Task: estimate the r²SCAN result for hexagonal Co₃UB₂ (P6/mmm, no. 191).
Answer: density ρ 11.35 g/cc, ΔE vs. competing phases -47 meV atom⁻¹, cohesive energy E_c 5.69 eV/atom and electronic DOS g(E_F) 0.40 per eV per atom

Experimentally, CaCsCl3 (Pm-3m) has a density of 2.9 g/cm³.
Task: estimate the r²SCAN+rVV10 result for cubic perovskite CaCsCl₃ (Pm-3m, no. 221).
Answer: density ρ 3.00 g/cc, ΔE vs. competing phases -19 meV atom⁻¹ and cohesive energy E_c 4.08 eV/atom

Q: What does r²SCAN+rVV10 give for monoclinic Mo₃NaTe₉ (Cm, no. 8)?
A: The density ρ is 6.28 g/cc, the ΔE vs. competing phases is 89 meV atom⁻¹, the cohesive energy E_c is 3.47 eV/atom and the electronic DOS g(E_F) is 0.29 per eV per atom.

Task: estimate the r²SCAN result for tetragonal NiCaPH (P4/nmm, no. 129).
Answer: density ρ 3.84 g/cc, ΔE vs. competing phases 0 meV atom⁻¹, cohesive energy E_c 3.95 eV/atom and electronic DOS g(E_F) 0.40 per eV per atom

As measured, BiAgS2 (matildite, P-3m1) has a density of 6.9 g/cm³.
Task: estimate the r²SCAN+rVV10 result for cubic BiAgS₂ (Fd-3m, no. 227).
Answer: density ρ 7.20 g/cc, ΔE vs. competing phases 0 meV atom⁻¹ and cohesive energy E_c 3.29 eV/atom

Task: estimate the r²SCAN result for LuTaW4 (F-43m).
Answer: density ρ 16.66 g/cc, ΔE vs. competing phases 94 meV atom⁻¹, cohesive energy E_c 7.33 eV/atom and electronic DOS g(E_F) 0.33 per eV per atom

Task: estimate the GGA-PBE result for tetragonal BeRhCaSi₂ (P4/nmm, no. 129).
Answer: density ρ 4.26 g/cc, ΔE vs. competing phases 83 meV atom⁻¹, cohesive energy E_c 4.63 eV/atom and electronic DOS g(E_F) 0.38 per eV per atom

Task: estimate the r²SCAN result for tetragonal Co₄LaB₄ (P4₂/n, no. 86).
Answer: density ρ 7.23 g/cc, ΔE vs. competing phases 15 meV atom⁻¹, cohesive energy E_c 5.65 eV/atom and electronic DOS g(E_F) 0.22 per eV per atom

Q: What does vdW-DF-cx give for rhombohedral Ba₃KS₃Cl (R3m, no. 160)?
A: The density ρ is 3.72 g/cc and the ΔE vs. competing phases is 76 meV atom⁻¹.

Q: What does r²SCAN+rVV10 give for rhombohedral Ba₄N₂ClF (R-3m, no. 166)?
A: The density ρ is 5.29 g/cc, the ΔE vs. competing phases is 1 meV atom⁻¹ and the cohesive energy E_c is 4.43 eV/atom.

Task: estimate the r²SCAN+rVV10 result for orthorhombic Pb₂IBr₂Cl (Pmc2₁, no. 26).
Answer: density ρ 6.76 g/cc, ΔE vs. competing phases 12 meV atom⁻¹ and cohesive energy E_c 3.06 eV/atom

Q: What does r²SCAN+rVV10 give for BaCd2P2 (P-3m1)?
A: The density ρ is 5.56 g/cc, the ΔE vs. competing phases is -85 meV atom⁻¹ and the cohesive energy E_c is 3.15 eV/atom.

Task: estimate the r²SCAN result for hexagonal Pd₂PrH₂ (P6/mmm, no. 191).
Answer: density ρ 8.61 g/cc, ΔE vs. competing phases 71 meV atom⁻¹ and electronic DOS g(E_F) 0.29 per eV per atom

Task: estimate the r²SCAN result for RaBa2O2Te (Immm).
Answer: density ρ 6.14 g/cc, ΔE vs. competing phases 23 meV atom⁻¹ and cohesive energy E_c 4.73 eV/atom

Experiment gives NaSH (R-3m) a density of 1.79 g/cm³ (given as specific gravity).
Task: estimate the r²SCAN+rVV10 result for orthorhombic NaSH (Imm2, no. 44).
Answer: density ρ 1.83 g/cc, ΔE vs. competing phases 26 meV atom⁻¹ and cohesive energy E_c 2.98 eV/atom

Q: What does r²SCAN give for trigonal HgNa₆C₄₈ (P-3m1, no. 164)?
A: The density ρ is 2.14 g/cc, the ΔE vs. competing phases is 21 meV atom⁻¹, the cohesive energy E_c is 6.76 eV/atom and the electronic DOS g(E_F) is 0.12 per eV per atom.

Q: What does r²SCAN give for cubic PtBa₂H₆ (Fm-3m, no. 225)?
A: The density ρ is 5.89 g/cc, the ΔE vs. competing phases is 107 meV atom⁻¹, the cohesive energy E_c is 3.20 eV/atom and the electronic DOS g(E_F) is 0.34 per eV per atom.

Q: What does vdW-DF3-opt2 give for orthorhombic IrSiP (Pmn2₁, no. 31)?
A: The density ρ is 9.12 g/cc and the ΔE vs. competing phases is 40 meV atom⁻¹.

Q: What does vdW-DF-cx give for Pb4Bi2Se (R-3m)?
A: The density ρ is 9.76 g/cc, the ΔE vs. competing phases is 86 meV atom⁻¹ and the electronic DOS g(E_F) is 0.11 per eV per atom.

Q: What does r²SCAN give for orthorhombic Ga₂ErCa₃ (Pmc2₁, no. 26) (without spin polarization)?
A: The density ρ is 4.29 g/cc and the electronic DOS g(E_F) is 0.676 per eV per atom.

Q: What does r²SCAN+D4 give for monoclinic Cd₂At₂I₂O₁₂ (P2₁, no. 4)?
A: The density ρ is 6.59 g/cc.

Experimentally, SrBr2 (P4/n) has a cohesive energy of 264.7 kcal/mol. Experimentally, SrBr2 (tetragonal, P4/n) has a density of 4.216 g/cm³ (298 K).
Task: estimate the r²SCAN+rVV10 result for SrBr2 (Pnma).
Answer: density ρ 4.57 g/cc, ΔE vs. competing phases -829 meV atom⁻¹ and cohesive energy E_c 4.06 eV/atom

Task: estimate the r²SCAN result for tetragonal HfAuRb₃F₆ (P4/mbm, no. 127).
Answer: density ρ 5.08 g/cc, ΔE vs. competing phases 85 meV atom⁻¹ and cohesive energy E_c 4.59 eV/atom

Task: estimate the r²SCAN+rVV10 result for monoclinic LiAsTe₂ (C2/c, no. 15).
Answer: density ρ 5.28 g/cc, ΔE vs. competing phases 34 meV atom⁻¹ and cohesive energy E_c 2.83 eV/atom

Task: estimate the r²SCAN+rVV10 result for orthorhombic SiCl₂ (Pnma, no. 62).
Answer: density ρ 1.94 g/cc, ΔE vs. competing phases 83 meV atom⁻¹ and cohesive energy E_c 3.65 eV/atom

Task: estimate the r²SCAN result for rhombohedral Pt₃Zn₂O₈ (R-3m, no. 166).
Answer: density ρ 9.34 g/cc and cohesive energy E_c 4.14 eV/atom

Task: estimate the r²SCAN result for orthorhombic Sn₃Y₂La₂Si (Amm2, no. 38).
Answer: density ρ 6.11 g/cc and electronic DOS g(E_F) 0.53 per eV per atom

Task: estimate the r²SCAN result for orthorhombic SnClF (Aem2, no. 39).
Answer: density ρ 4.28 g/cc, ΔE vs. competing phases 22 meV atom⁻¹ and cohesive energy E_c 3.59 eV/atom

Task: estimate the r²SCAN+rVV10 result for orthorhombic BeCs₂GeSe₄ (Fddd, no. 70).
Answer: density ρ 4.31 g/cc and cohesive energy E_c 3.57 eV/atom

Task: estimate the r²SCAN+rVV10 result for monoclinic TiSe₃ (P2₁/m, no. 11).
Answer: density ρ 5.44 g/cc, ΔE vs. competing phases 11 meV atom⁻¹ and cohesive energy E_c 4.22 eV/atom

Q: What does vdW-DF-cx give for orthorhombic AuAgBr₂ (Pccm, no. 49)?
A: The density ρ is 7.35 g/cc and the ΔE vs. competing phases is 20 meV atom⁻¹.

Task: estimate the r²SCAN result for monoclinic LiAsSeS (Cc, no. 9).
Answer: density ρ 3.80 g/cc, ΔE vs. competing phases 2 meV atom⁻¹ and cohesive energy E_c 3.16 eV/atom